First-principles data

When the recoil ejection of Cl from the surface of chlorinated monoclinic HfO2(-111), with 2.3 terminal Cl and 6.9 bridging Cl per nm² (kick 25° from the outward normal at a random open azimuth to the Cl atom, which has 1 Cl-Hf bond to the surface and is outermost, 1.31 nm² cell at 0 K, one trajectory after a recoil of 6.091 eV) is calculated with r²SCAN molecular dynamics (remark: the fragment may still share charge with the slab where its flight was stopped), the instantaneous restoring force experienced by Cl at time 10.93 fs is 2.09 eV/Å, the instantaneous restoring force experienced by Cl at time 21.52 fs is 1.81 eV/Å, the instantaneous restoring force experienced by Cl at time 35.42 fs is 1.33 eV/Å, the instantaneous restoring force experienced by Cl at time 48.72 fs is 0.99 eV/Å, the instantaneous restoring force experienced by Cl at time 65.76 fs is 0.59 eV/Å and the instantaneous restoring force experienced by Cl at time 83.97 fs is 0.33 eV/Å.

We ran r²SCAN molecular dynamics on the recoil ejection of Cl from the surface of β-Si3N4(0001) with 6.0 NH2 and 6.0 NH per nm², then modified (NH2 replaced by Cl: 0.7 per nm²) (kick along the outward normal to the Cl atom, which has 1 Cl-Si bond to the surface and lies 0.48 Å below the highest atom, 1.50 nm² cell at 0 K, one trajectory after a recoil of 6.45 eV) (remark: the fragment may still share charge with the slab where its flight was stopped) and found that its instantaneous restoring force experienced by Cl at time 8.8 fs is 2.14 eV/Å, its instantaneous restoring force experienced by Cl at time 19.3 fs is 1.84 eV/Å, its instantaneous restoring force experienced by Cl at time 29.8 fs is 1.34 eV/Å, its instantaneous restoring force experienced by Cl at time 40.3 fs is 0.95 eV/Å and its instantaneous restoring force experienced by Cl at time 52.3 fs is 0.65 eV/Å.